Calculated properties

r²SCAN+D3(BJ) gives thorium nitride iodide (P4/nmm) a lowest zone-centre optic mode frequency (negative when imaginary) of 61.05 cm⁻¹. DFT (r2SCAN) predicts that W3Mo (Cmmm) (remark: without LO-TO splitting) has a maximum zone-center phonon frequency (no LO-TO splitting) of 245 cm⁻¹. evGW0@r²SCAN predicts that BaIO<sub>6</sub>RbSr (R3) has a computed smallest direct gap of 4.897 eV. DFT (r2SCAN) gives Mg5ZnS2Se2Te2 (P1) a lowest zone-centre optic mode frequency (negative when imaginary) of 52.68 cm⁻¹.